[r²SCAN+U] FeF3 (space group R32): strain at the best match to Ni(111) that keeps its symmetry = 0.2 %, smallest cell that fits Ni(111) within 2% = 21 Å², strain at the best simple match to Ni(111) = 0.2 %